Computed values

When an O atom (bonded to 1 In and 2 Ga; 2.60 Å from the defect) at interstitial H (charge -1; as H on metal; nearest metals Ga at 1.5 Å, In at 2.3 Å, Ga at 2.3 Å, Ga at 3.5 Å and Ga at 3.5 Å) in a-In-Ga-O (cation ratio In:Ga = 1:5) is calculated with LAK on r2SCAN geometries (remark: such values missed their lab check; a learned potential made the glass; usually not the lowest form at this charge; includes a lasting rearrangement of the glass), the ¹⁷O C_Q is 5.08 MHz. When a (100)-oriented surface of orthorhombic TiSi2 (titanium disilicide) (No. 63) (C49-type (a < c < b setting), 15.9 Å-thick slab, p(1×1) relaxation, cleavage splitting one atomic layer between both surfaces, terminations of 1 Ti + 1 Si and 1 Ti + 3 Si per cell, on the 1 Ti + 3 Si termination, Si at 0.98 Å depth below the topmost atom) is calculated with DFT-r2SCAN (remark: r2SCAN probably overstates the clean faces' magnetism), the atomic displacement along the outward surface normal from the bulk-truncated position is 0.03 Å, the lateral displacement relative to the bulk-terminated position is 0.15 Å, the net Bader charge is -0.58 e, the closest Si–Si separation is 2.345 Å and the local magnetic moment is 0.00 Bohr magnetons. When a defect pair of W incorporated on the Hf sublattice and H at an interstitial site in baddeleyite-type hafnium oxide (charge 0, spin 1/2, about C1 symmetry, nucleus: O with 2 Hf at 2.04 to 2.14 Å, 1 W at 2.06 Å and 1 H at 2.07 Å, 2.06 Å from the atom with the most spin) is calculated with r2SCAN on HSE06 geometries (remark: in a test radical the isotropic part was over 25% off the all-electron value), the ¹⁷O A_iso is -2.18 MHz and the ¹⁷O anisotropic HFCC A_aniso (A∥ = A_iso + 2A_aniso) is -5.35 MHz. When an O atom (bonded to 3 In; to 2 In and 1 Ga without the defect; 3.30 Å from the defect) at interstitial H (charge -1; as H on metal; nearest metals Zn at 1.6 Å, Ga at 1.7 Å, Zn at 3.0 Å, Ga at 3.2 Å and In at 3.3 Å) in a-InGaZnO4 (cooling rate 3 K/ps) is calculated with LAK on r2SCAN geometries (remark: such values missed their lab check; a learned potential made the glass; usually not the lowest form at this charge), the ¹⁷O C_Q is 2.97 MHz.